An O atom (bonded to 2 In and 3 Zn; 2.71 Å from the defect) at an O vacancy holding one H (charge +1; as H on metal; the missing O was bonded to 1 In and 2 Zn; nearest metals Zn at 1.9 Å, Zn at 2.0 Å, In at 2.3 Å, Zn at 2.8 Å and Zn at 3.1 Å) in In-Ga-Zn oxide (amorphous, 5:1:6 metal atomic ratio) was studied in LAK on r2SCAN geometries (remark: such values missed their lab check; a learned potential made the glass; includes a lasting rearrangement of the glass), where its ¹⁷O QCC (C_Q) equals 1.68 MHz.
Within DFT-r2SCAN, an O atom (bonded to 1 Ga and 2 Zn at 1.81 to 1.96 Å) in amorphous Ga-Zn-O with Ga:Zn = 1:2 (defect-free, quenched sample 6) (remark: such values missed their lab check; a learned potential made the glass) is found to have a ¹⁷O QCC (C_Q) of 3.66 MHz and an EFG asymmetry parameter η of 0.81.
An O atom (bonded to 3 In; 2.77 Å from the defect) at an O vacancy with one H 2.7 Å away (charge -1; as H on metal; the missing O was bonded to 3 In and 1 Zn; the metals nearest to the vacant site are In at 1.5 Å, In at 2.1 Å, Zn at 2.2 Å, In at 2.4 Å and In at 3.7 Å) in amorphous In-Zn-O with In:Zn = 2:1 was studied in DFT-r2SCAN (remark: such values missed their lab check; a learned potential made the glass; it may ionize in a larger cell; metals trap two of the electrons, and in HSE06 such forms are almost never as stable as charge +1), where its ¹⁷O QCC (C_Q) equals 4.18 MHz and its EFG asymmetry parameter η equals 0.45.
Within LAK on r2SCAN geometries, an O atom (of a hydroxyl; neighbours Zn at 2.07 Å (which has 4 O), In at 2.22 Å (6 O), In at 2.35 Å (6 O); H at 0.974 Å; 0.97 Å from the defect) at interstitial H (charge +1; as a hydroxyl; nearest metals Zn at 2.4 Å, In at 2.5 Å, Zn at 2.5 Å, In at 2.6 Å and Zn at 3.0 Å) in amorphous In-Zn oxide (In:Zn = 1:3) (remark: such values missed their lab check; a learned potential made the glass) is found to have a ¹⁷O QCC (C_Q) of -6.01 MHz and an EFG asymmetry parameter η of 0.36.
Within HSE06 on r2SCAN geometries, an O atom (bonded to 3 Ga; 2.67 Å from the defect) at an O vacancy with one H 3.0 Å away (charge -1; as H on metal; the missing O was bonded to 3 Ga; the metals nearest to the vacant site are Ga at 1.5 Å, Ga at 1.8 Å, Ga at 2.3 Å, Ga at 3.2 Å and Ga at 3.5 Å) in amorphous Ga2O3 (remark: such values missed their lab check; a learned potential made the glass; metals trap two of the electrons) is found to have a ¹⁷O QCC (C_Q) of 6.76 MHz.
Within LAK on r2SCAN geometries, an O atom (bonded to 1 Ga and 2 Zn; 2.62 Å from the defect) at an O vacancy holding two H (charge +2; as one H on metal and a hydroxyl; the missing O was bonded to 1 Ga and 3 Zn; nearest metals Ga at 1.6 Å, Zn at 2.1 Å, Zn at 2.1 Å, Zn at 2.6 Å and In at 3.4 Å) in amorphous In-Ga-Zn oxide (In:Ga:Zn = 1:3:6) (remark: such values missed their lab check; a learned potential made the glass) is found to have a ¹⁷O QCC (C_Q) of -4.62 MHz.
Within HSE06 on r2SCAN geometries, an O atom (bonded to 1 In and 2 Ga; 1.88 Å from the defect) at interstitial H (charge +1; as a hydroxyl; nearest metals Zn at 2.6 Å, Ga at 2.8 Å, In at 2.8 Å, In at 2.8 Å and Ga at 2.9 Å) in amorphous In-Ga-Zn oxide (In:Ga:Zn = 2:1:3) (remark: such values missed their lab check; a learned potential made the glass; includes a lasting rearrangement of the glass) is found to have a ¹⁷O QCC (C_Q) of 4.45 MHz.
An O atom (bonded to 2 Ga and 1 Zn; 3.42 Å from the defect) at an O vacancy holding one H (charge -1; as H on metal; the missing O was bonded to 1 Ga and 2 Zn; nearest metals Zn at 1.5 Å, Zn at 2.1 Å, Ga at 2.7 Å, Ga at 2.9 Å and Ga at 3.4 Å) in amorphous Ga-Zn-O with Ga:Zn = 1:1 was studied in HSE06 on r2SCAN geometries (remark: such values missed their lab check; a learned potential made the glass; metals trap two of the electrons), where its ¹⁷O QCC (C_Q) equals 5.01 MHz.
Within DFT-r2SCAN, an O atom (bonded to 2 In and 1 Ga at 1.86 to 2.12 Å) in amorphous In-Ga-Zn oxide (In:Ga:Zn = 3:2:1) (defect-free, quenched sample 7) (remark: such values missed their lab check; a learned potential made the glass) is found to have a ¹⁷O QCC (C_Q) of 5.88 MHz and an EFG asymmetry parameter η of 0.36.
Within DFT-r2SCAN, an O atom (bonded to 2 In, 1 Ga and 1 Zn; 3.59 Å from the defect) at interstitial H (charge -1; as a hydroxyl; nearest metals Zn at 2.5 Å, Zn at 2.6 Å, Zn at 2.6 Å, Zn at 2.6 Å and In at 2.7 Å) in In-Ga-Zn oxide (amorphous, 1:1:2 metal atomic ratio) (remark: such values missed their lab check; a learned potential made the glass; it may ionize in a larger cell; metals trap two of the electrons, and in HSE06 such forms are almost never as stable as charge +1; includes a lasting rearrangement of the glass) is found to have a ¹⁷O QCC (C_Q) of 2.68 MHz and an EFG asymmetry parameter η of 0.29.
An O atom (of a hydroxyl; neighbours Ga at 1.89 Å (which has 5 O), Ga at 2.05 Å (5 O); H at 1.001 Å; 1.0 Å from the defect) at interstitial H (charge +1; as a hydroxyl; nearest metals Ga at 2.4 Å, Ga at 2.4 Å, Zn at 2.6 Å, Zn at 2.7 Å and In at 2.8 Å) in In-Ga-Zn oxide (amorphous, 1:2:1 metal atomic ratio) was studied in HSE06 on r2SCAN geometries (remark: such values missed their lab check; a learned potential made the glass), where its ¹⁷O QCC (C_Q) equals 5.06 MHz and its EFG asymmetry parameter η equals 0.75.
An O atom (bonded to 2 Ga and 1 Zn; 2.90 Å from the defect) at interstitial H (charge +1; as a hydroxyl; nearest metals Zn at 2.4 Å, Ga at 2.5 Å, Ga at 2.5 Å, In at 2.7 Å and In at 2.8 Å) in In-Ga-Zn oxide (amorphous, 1:4:1 metal atomic ratio) was studied in DFT-r2SCAN (remark: such values missed their lab check; a learned potential made the glass), where its ¹⁷O QCC (C_Q) equals 5.27 MHz and its EFG asymmetry parameter η equals 0.30.